{"compound": "the reaction Al(CH3)2* → Al(CH3)* + CH3* on Al/Co-terminated CoAl(110) precovered with 14.3 Al per nm²", "system": "0.91 nm² cell", "method": "RPBE//rev-vdW-DF2", "remark": "an adsorbed state may be short-lived; no saddle, as the path falls straight to the products; the top lies below the separated reactants or products", "peak energy of the proposed reaction pathway with respect to the adsorbed reactant [eV]": -0.01}
{"compound": "SiH2Cl2(a) → SiH2Cl(a) + Cl(a) on the Rh(100) facet", "method": "rev-vdW-DF2", "remark": "this method missed its lab check; it probably has a faster way to split; no saddle was found on the path; a reactant or product has no intact minimum; further bonds break past the saddle", "peak energy of the proposed reaction pathway with respect to the adsorbed reactant [eV]": 0.00, "maximum energy along the proposed reaction path, relative to the gas-phase reactant [eV]": -0.65}
{"compound": "decomposition of adsorbed Ni(CO)3 to adsorbed Ni(CO)2 and adsorbed CO on the Ni(111) surface", "method": "optB88-vdW//rev-vdW-DF2", "remark": "the same calculation in rev-vdW-DF2 missed its lab check; no saddle was found on the path", "peak energy of the proposed reaction pathway with respect to the adsorbed reactant [eV]": 0.00}
{"compound": "the reaction Al(C2H5)2(acac)* → Al(C2H5)2* + acac* on Al/Cu-terminated η2-CuAl(001) (axes b < c < a)", "system": "acac: acetylacetonate", "method": "r2SCAN+rVV10//rev-vdW-DF2", "remark": "the same calculation in rev-vdW-DF2 missed its lab check; no saddle, and the path may rise further", "peak energy of the proposed reaction pathway with respect to the adsorbed reactant [eV]": 1.47, "maximum energy along the proposed reaction path, relative to the gas-phase reactant [eV]": -0.97}
{"compound": "the reaction Ru(Me-amd)2(CO)2* → Ru(Me-amd)2(CO)* + CO* on Ru(10-15) precovered with 5.9 Si per nm²", "system": "1.69 nm² cell, Me-amd: N,N'-dimethylacetamidinate", "method": "RPBE//rev-vdW-DF2", "remark": "an adsorbed state may be short-lived; no saddle, as the path falls straight to the products; the reactant is unbound in this method, so this means little; the top lies below the separated reactants or products", "peak energy of the proposed reaction pathway with respect to the adsorbed reactant [eV]": -0.31}